| Compound | Symmetry | Case | Theory | Volume per atom [A^3/atom] |
|---|---|---|---|---|
| GaAlAsSb | Pmm2 | -0.8% biaxial strain in the (001) plane | PBEsol | 26 |
| IrRh intermetallic | P-6m2 | - | PET-OMAD-S (machine-learned potential) | 14 |
| ordered LaPdZn0.5Hg0.5Ga2 | C222 | - | r2SCAN | 20 |
| ordered Sn0.5Ge0.5O2 | Cmmm | - | r2SCAN+rVV10 | 11 |
| FrRbAg2Te2 | P-3m1 | - | PET-MAD-S 1.6 (machine-learned potential) | 37 |
| Ga4CdSb4Se | R3m | - | r2SCAN+SOC | 29 |
| potassium cadmium phosphide (KCdP) | P-6m2 | - | PBEsol | 28 |
| scandium bismuth oxide (ScBiO4) | C2/c | - | r2SCAN | 12 |